DFT results

- orthorhombic Cr1 Hf1 Ti1 [Imma]: DFT-PBEsol lowest optical phonon at the zone centre (negative if imaginary) -85.65 cm⁻¹
- tetragonal Ba4 Cl1 Sb1 Te2 [I4/mmm]: DFT-HSE06 energy of formation -1.92 eV per atom
- monoclinic Cr1 Rb1 S2 [C2/c]: PET-OMat-S (machine-learned potential) (remark: doubtful: it relaxed to a cell whose proportions differ from the given one's by over 8%) bulk modulus 21 GPa
- Ag8Al3Ga3 [Pm], Pm order with 58% unlike pairs: HSE12s density of states within about 0.4 eV of the Fermi level 0.245 states/eV per atom
- Ca3PbSe4 [P4/mmm]: vdW-DF-cx energy of formation -1.80 eV per atom
- tetragonal Ge1 Ni1 O1 S1 [P4/nmm]: DFT (LDA) (remark: doubtful: it includes the strain energy of another functional's geometry) energy of formation -0.67 eV per atom
- orthorhombic Fe5 Ga1 Ge1 Mn1 [Amm2], under uniaxial strain of +0.5% in the [010] direction: MACE-MPA-0 (machine-learned potential) energy relative to the unstrained cell 0.160 meV/atom, uniaxial stress, positive in tension 0.846 GPa
- monoclinic Ca1 Mg2 S3 [C2/m]: WC hole mass (harmonic mean over directions) 0.564 m_e
- rhombohedral Ca1 Ge1 La2 O6 [R-3]: DFT-HSE06 volume 13.1 Å³ per atom
- hexagonal Se4 W3 [P6_3/m], using the Nb3Se4 cell parameters: DFT-PBEsol shear modulus (Hill average) 26.75 GPa, Young's modulus (Hill average) 68.69 GPa, elastic constant C11 66.38 GPa, elastic constant C12 41.12 GPa, elastic constant C13 37.85 GPa, elastic constant C33 124.9 GPa
- Cd4Sn3S2Te5 [Cm]: DFT-HSE06 calculated smallest direct gap 1.242 eV
- orthorhombic Pd1 Sn3 [Pmmn]: OFR2 (remark: doubtful: it includes the strain energy of another functional's geometry) energy of formation -0.15 eV per atom